| Crystal | Space group | System | observed | Functional | Result |
|---|---|---|---|---|---|
| orthorhombic Cu2Mn2GeTe4 | Fmm2, No. 42 | - | - | r²SCAN | ρ_calc 5.52 g cm⁻³; energy relative to the most stable decomposition products 131 meV atom⁻¹; atomization energy per atom 3.21 eV per atom |
| SiSCl2 | C2/m | - | SiSCl2 (phase not stated): density = 2.04 g/cm³ (138 K, monoclinic, X-ray density) | r2SCAN+D4 | ρ_calc 2.02 g cm⁻³; energy relative to the most stable decomposition products 16 meV atom⁻¹ |
| tetragonal CdAs | P42/mnm, No. 136 | - | CdAs (orthorhombic, Pbca): density = 6.63 g/cm³ | r2SCAN+rVV10 | ρ_calc 5.91 g cm⁻³; energy relative to the most stable decomposition products 25 meV atom⁻¹; atomization energy per atom 2.32 eV per atom |
| CdAlBO4 | I-4 | - | - | r²SCAN | ρ_calc 4.49 g cm⁻³; energy relative to the most stable decomposition products 15 meV atom⁻¹; atomization energy per atom 5.66 eV per atom |
| tetragonal Mg2Pt | I4/mcm, No. 140 | - | - | r²SCAN | ρ_calc 7.21 g cm⁻³; energy relative to the most stable decomposition products -18 meV atom⁻¹; atomization energy per atom 3.77 eV per atom; DOS at the Fermi level 0.23 per eV per atom |
| LiAuF4 | C2/c | - | - | r²SCAN | ρ_calc 6.04 g cm⁻³; energy relative to the most stable decomposition products -92 meV atom⁻¹; atomization energy per atom 3.34 eV per atom |
| NaAlS2 | I-42d | - | - | r2SCAN+rVV10 | ρ_calc 2.14 g cm⁻³; atomization energy per atom 4.17 eV per atom |
| ScGaB2O6 | C2/c | - | - | r²SCAN | ρ_calc 4.59 g cm⁻³; atomization energy per atom 6.41 eV per atom |
| monoclinic HgPtSe3 | C2/m, No. 12 | - | - | r2SCAN+rVV10 | ρ_calc 9.03 g cm⁻³; energy relative to the most stable decomposition products 52 meV atom⁻¹; atomization energy per atom 3.31 eV per atom |
| rhombohedral CaZrN2 | R-3m, No. 166 | - | - | r²SCAN | ρ_calc 4.98 g cm⁻³; atomization energy per atom 6.10 eV per atom |
| K2TiP2 | Ibam | - | - | PBE | ρ_calc 2.10 g cm⁻³; energy relative to the most stable decomposition products -13 meV atom⁻¹; atomization energy per atom 3.48 eV per atom |
| CaNiF5 | C2/c | - | - | r2SCAN+U | ρ_calc 3.37 g cm⁻³; energy relative to the most stable decomposition products -3 meV atom⁻¹ |
| tetragonal CsN3 | - | - | density = 3.5 g/cm³ (approximate) | r²SCAN | ρ_calc 3.33 g cm⁻³; energy relative to the most stable decomposition products -20 meV atom⁻¹; atomization energy per atom 3.95 eV per atom |
| monoclinic K7Te8 | P2/m, No. 10 | - | - | r²SCAN | ρ_calc 3.29 g cm⁻³; energy relative to the most stable decomposition products 74 meV atom⁻¹; atomization energy per atom 2.50 eV per atom; DOS at the Fermi level 0.41 per eV per atom |
| orthorhombic NiVF4 | Cmmm, No. 65 | - | - | r²SCAN | ρ_calc 4.41 g cm⁻³; energy relative to the most stable decomposition products 95 meV atom⁻¹; atomization energy per atom 4.80 eV per atom |
| monoclinic U4BeSi3 | Pm, No. 6 | - | - | r²SCAN | ρ_calc 11.84 g cm⁻³; atomization energy per atom 5.23 eV per atom; DOS at the Fermi level 0.93 per eV per atom |
| CsRuO2 | I-42d | - | - | r²SCAN | ρ_calc 5.93 g cm⁻³; energy relative to the most stable decomposition products 317 meV atom⁻¹; atomization energy per atom 4.16 eV per atom; DOS at the Fermi level 0.27 per eV per atom |
| hexagonal ScCo3BeB | P6/mmm, No. 191 | no spin | - | r²SCAN | ρ_calc 6.28 g cm⁻³; atomization energy per atom 5.01 eV per atom; DOS at the Fermi level 0.789 per eV per atom |
| monoclinic La2MnAlO6 | C2/m, No. 12 | - | - | r2SCAN+U | ρ_calc 6.52 g cm⁻³; energy relative to the most stable decomposition products 28 meV atom⁻¹ |
| orthorhombic Pd3In2 | Pnma, No. 62 | - | - | r²SCAN | ρ_calc 10.01 g cm⁻³; energy relative to the most stable decomposition products 28 meV atom⁻¹; atomization energy per atom 3.98 eV per atom; DOS at the Fermi level 0.32 per eV per atom |
| rhombohedral Sn4P3 | R-3m, No. 166 | - | density = 5.87 g/cm³ (As3Sn4 type, X-ray diffraction) | PBE | ρ_calc 5.63 g cm⁻³; energy relative to the most stable decomposition products -25 meV atom⁻¹; atomization energy per atom 3.35 eV per atom; DOS at the Fermi level 0.27 per eV per atom |
| tetragonal RbNa4Br5 | I-4, No. 82 | - | - | r2SCAN+rVV10 | ρ_calc 2.57 g cm⁻³; atomization energy per atom 2.97 eV per atom |
| Li2PdGa | F-43m | - | - | PBE | ρ_calc 5.56 g cm⁻³; atomization energy per atom 2.93 eV per atom; DOS at the Fermi level 0.37 per eV per atom |
| rhombohedral BaNiF4 | R3m, No. 160 | - | - | r²SCAN | ρ_calc 5.25 g cm⁻³; energy relative to the most stable decomposition products 35 meV atom⁻¹; atomization energy per atom 4.91 eV per atom |